We ran scalar-relativistic LDA on an isolated pair of neutral N and In atoms (lowest electronic state found, relative to the separate atoms) (remark: not checked against measurements) and found that its pair interaction energy at an interatomic distance of 0.45 Å is 959.5 eV, its pair interaction energy at an interatomic distance of 0.5 Å is 709.5 eV, its pair interaction energy at an interatomic distance of 0.6 Å is 391.9 eV, its pair interaction energy at an interatomic distance of 0.7 Å is 224.2 eV, its pair interaction energy at an interatomic distance of 0.8 Å is 133.2 eV and its pair interaction energy at an interatomic distance of 0.9 Å is 81.12 eV.
We ran PBEsol on r²SCAN+rVV10 geometries on perovskite CaTiO3 with 3 Y for Ca and 3 Al for Ti in 8 formula units (one quasi-random cell, stress-free, space group P1, pseudocubic axes a ≤ b ≤ c) (remark: not checked against measurements) and found that its average oxygen Born charge along a is -2.71 e, its mean Born charge of oxygen in the b direction is -2.74 e and its mean Born effective charge Z*cc of O is -2.69 e.
We ran ωB97M-V//r²SCAN+rVV10 on the reaction CCTBA → CO* + C11H10Co2O5* (dissociative adsorption) on bare α-Al2O3(0001) (1.37 nm² cell) (remark: not checked against measurements; its electronic state is in doubt) and found that its product energy referenced to the separated reactants is -0.46 eV and its reaction energy relative to the separated reactants, product at the best site found is -1.03 eV.
When the gas-phase reaction HfI4 + HOSiH2OSiH2OH → Hf(OSiH2OSiH2OH)I3 + HI (second reactant: a molecular model of a pair of neighbouring silanols; surface modeled: silica) is calculated with ωB97X-D3(BJ) (remark: the new group bends back onto the metal, which a surface may not allow), the reaction entropy change ΔS at 298 K and a pressure of 1 bar is -36.9 J/(mol K) and the ZPE contribution to the enthalpy of reaction is -10.1 kJ mol⁻¹.
We ran scalar-relativistic r²SCAN on a neutral Cr atom interacting with a neutral Fe atom in vacuum (lowest-energy electronic solution found) and found that its highest occupied orbital eigenvalue εH at 0.5 Å is -4.51 eV, its highest occupied orbital eigenvalue εH at 0.6 Å is -4.04 eV, its highest occupied orbital eigenvalue εH at 0.7 Å is -4.12 eV, its highest occupied orbital eigenvalue εH at 0.8 Å is -4.27 eV, its highest occupied orbital eigenvalue εH at 0.9 Å is -3.36 eV and its highest occupied orbital eigenvalue εH at 1 Å is -3.38 eV.
We ran PBE0-D3(BJ) on r²SCAN+rVV10 geometries on the reaction Si-O + H2 → Si-H + H-O of one molecule with one Si-O bond in P-doped silica glass (PSG, atomic P/Si = 1/8, Si32P4O74 supercell) (3-bond average, typical sites) (remark: the same calculation in r2SCAN+rVV10 missed its lab check on reaction energies; the glass is a bond-switching model) and found that its net reaction energy E_rxn (reference: molecule in vacuum and empty glass matrix, negative values favorable) is 1.24 eV.
We ran ωB97M-V/SMD//B3LYP-D4 on the aqueous cleavage of the Si-O bond of Si(NH2)3-OSiH3 (a cluster model of silicon oxynitride) by HF with H3O⁺ (3 further explicit waters, etchant at 1 mol/L, its parts already together, an alternative to the lowest path found, associative path) (remark: this method missed its lab check) and found that its ΔG‡ at 25 °C (maximum rise in G from the reactants or any prior minimum) is 98.0 kJ mol⁻¹.
We ran transition-state theory on r²SCAN+rVV10 on tricarbonyl(cycloheptatriene)molybdenum adsorbed on AlN(0001) with 3/4 ML NH2 and 1/4 ML NH3 on the top-layer Al atoms (1.00 nm² surface unit cell, gas-phase pressure of 10 Pa) (remark: not checked against measurements; the polar slab has an unscreened field) and found that its log10 of the equilibrium fractional coverage of the molecular (non-dissociated) precursor state at 250 °C, ignoring its reactions is -7.7.